Ca1 La2 Te4 in I-42d, no. 122
functional: DFT (r2SCAN)
total magnetic moment per atom: 0.00 Bohr magnetons per atom

Fe3 Pt7 in C2/m, no. 12
functional: DFT (r2SCAN)
maximum local magnetic moment: 3.44 μB
saturation magnetization: 0.98 T
magnitude of the spin polarization at the Fermi level: 27 %
energy advantage of parallel spin alignment over the best alternative arrangement: 55 meV per magnetic atom

La5Sb4Te in Immm, (010) surface
functional: r2SCAN+rVV10
surface energy per unit area: 0.67 J/m^2

Ba16 I48 Mg1 Mn7 in P-1, no. 2
functional: r2SCAN+U+rVV10
mean atomic volume: 39.9 Å³/atom

Al9 Nb3 Ti4(101) surface in P4/mmm, no. 123
functional: DFT (r2SCAN)
r2SCAN-calculated energy of nondissociative adsorption of NH3: -1.09 eV

chalcopyrite GaAlAs2 in I-42d
functional: DFT (r2SCAN)
mean atomic volume: 22.8 Å³/atom

Al1 In2 Pd5 in Pbam, no. 55
functional: DFT (r2SCAN)
ΔH_f: -0.67 eV atom⁻¹

Ga7 O28 Si8 W1(11-1) surface in P1, no. 1
functional: DFT (r2SCAN)
surface energy per unit area: 1.08 J/m^2